Computed values

compound	symmetry	case	method	remark	result
the reaction MoCp(CO)2(NO)* + O* → Mo(cyclo[CCHCHCHCH])(CO)2(NO)* + OH* on Mo(110) precovered with 11.4 O per nm²	-	1.75 nm² cell	rev-vdW-DF2	this method missed its lab check on clean surfaces' barriers; the layer rearranges into a higher form than its reference, and a lower one may exist; the layer rearranges into a lower form than its reference; the layer has a lower arrangement that the search missed	activation barrier with respect to the separately adsorbed reactants 2.19 eV
rhodium	Fm-3m, No. 225	brittle cleavage along a (111) sheet of Nb solutes occupying Rh lattice sites, 1 Nb per 4 primitive in-plane unit cells (planar density 4.0 × 10¹⁴ cm⁻²), electrically neutral cell, fracture plane between layers initially 2.19 Å apart	r2SCAN meta-GGA	not checked against measurements; r2SCAN probably overstates the clean faces' magnetism	change in rigid work of separation per Nb atom relative to the pure crystal 0.44 eV; maximum traction under rigid separation 35.2 GPa; relative shift of the maximum traction from the pure-crystal value 2.0 %
gas-phase reaction MoH2Cp2 + Si(OCH3)(OSiH3)3 → MoH2(CH3O)Cp + Si(OSiH3)3(cyclo[CHCHCHCHCH])	-	second reactant: a molecular model of a methoxy group; surface modeled: silica	PBE0-D3(BJ)//ωB97X-D3(BJ)	not checked against measurements	298 K reaction enthalpy 226.1 kJ/mol
Ge(100)-(2×1) with Cl-saturated dimers (1 Cl on each dimer Ge)	-	recoil ejection of Cl from the surface, 25° off-normal (outward) kick at a random open azimuth to the topmost Cl with 1 Cl-Ge bond to the surface, 4.607 eV, one trajectory, 1.28 nm² cell, 0 K	r2SCAN molecular dynamics	-	magnetization integrated over the atomic spheres of the Cl at 12.36 fs 0.00 Bohr magnetons; magnetization integrated over the atomic spheres of the Cl at 27.53 fs 0.00 Bohr magnetons; magnetization integrated over the atomic spheres of the Cl at 46.31 fs 0.00 Bohr magnetons; magnetization integrated over the atomic spheres of the Cl at 73.13 fs 0.47 Bohr magnetons; magnetization integrated over the atomic spheres of the Cl at 108.07 fs 0.51 Bohr magnetons